DFT results

## β-Ga2O3, fluorine substitutional on oxygen next to a lithium substitutional on gallium, charge -1, on the O site with 3 Ga at 1.84 to 1.94 Å and the Ga site with 4 O at 1.84 to 1.87 Å, atom: Li with 3 O at 1.84 to 1.90 Å and 1 F at 1.98 Å, part of the defect
r2SCAN ΔSCF results
remark: such values missed their lab check, which had only other elements
ΔEB(Li 1s) relative to Li_Ga (q = -2): 0.04 eV
initial-state Li 1s binding-energy shift with respect to the Li_Ga defect with charge -2: 0.09 eV
final-state contribution to the Li 1s core-level shift relative to Li on the Ga site in charge state -2: -0.05 eV

## wurtzite GaN (P63mc), Li on Ga's site next to a vacancy of N, charge +1, atom: Li with 3 N at 1.93 to 1.94 Å, part of the defect
PBEsol ΔSCF on r2SCAN geometries results
remark: such values missed their lab check, which had only other elements
ΔEB(Li 1s) relative to Li_Ga (q = -2): 1.62 eV